DFT results

When the reaction Rh(cod)(Cp)* + O* → Rh(Cp)* + cyclo[CH(O)CH2CH2CHCHCH2CH2CH]* on Rh(100) (cod: 1,5-cyclooctadiene) is calculated with harmonic transition-state theory on rev-vdW-DF2 (remark: this method missed its lab check on barriers; the path may rise further; the barrier may be too low, as DFT didn't follow the whole path; only an estimate, as no saddle converged), the log10 of the forward rate constant in site⁻¹ s⁻¹ at 200 °C and unit coverages is -10.4, the log10 of the forward rate constant in site⁻¹ s⁻¹ at 300 °C and unit coverages is -6.2, the log10 of the forward rate constant in site⁻¹ s⁻¹ at 400 °C and unit coverages is -3.2 and the log10 of the backward rate constant in site⁻¹ s⁻¹ at 300 °C and unit coverages is -17.2.

We ran harmonic transition-state theory on RPBE//rev-vdW-DF2 on H2* → 2 H* on Al/Rh-terminated RhAl(110) with 4.9 I atoms per nm² preadsorbed (slab cell with a surface area of 1.01 nm²) and found that its log₁₀ of the forward rate constant kf (s⁻¹) at 200 °C is 13.0, its log₁₀ of the forward rate constant kf (s⁻¹) at 300 °C is 13.1, its log₁₀ of the forward rate constant kf (s⁻¹) at 400 °C is 13.1, its log10 of the backward rate constant in site⁻¹ s⁻¹ at 300 °C and unit coverages is 8.9 and its log10 γ (reaction probability per gas-phase collision with the surface, no blocking by the layer, 300 °C) is -2.8.

When the reaction Ru(PhEt)* → Ru(cyclo[C(CH2CH2)CHCHCHCHCH])* + H* on Ru(10-15) precovered with 13.3 O per nm² (1.35 nm² cell, PhEt: ethylbenzene) is calculated with harmonic transition-state theory on optB88-vdW//rev-vdW-DF2 (remark: the same calculation in rev-vdW-DF2 missed its lab check on clean surfaces' barriers; the surface itself rearranges; the search may have missed a lower arrangement of the layer), the log₁₀ of the forward rate constant kf (s⁻¹) at 200 °C is -10.9, the log₁₀ of the forward rate constant kf (s⁻¹) at 300 °C is -6.9 and the log₁₀ of the forward rate constant kf (s⁻¹) at 400 °C is -4.1.

When the dissociation of Si2H6* into SiH3SiH2* and H* on the Si-terminated C54 TiSi2(111) surface precovered with 5.9 I atoms/nm² (slab cell with a surface area of 1.36 nm²) is calculated with harmonic transition-state theory on rev-vdW-DF2 (remark: this method missed its lab check on clean surfaces' barriers; the layer has a lower arrangement that the search missed; the surface itself rearranges; the layer rearranges into a higher form than its reference, and a lower one may exist), the log₁₀ of the forward rate constant kf (s⁻¹) at 200 °C is 5.4, the log₁₀ of the forward rate constant kf (s⁻¹) at 300 °C is 6.4 and the log₁₀ of the forward rate constant kf (s⁻¹) at 400 °C is 7.1.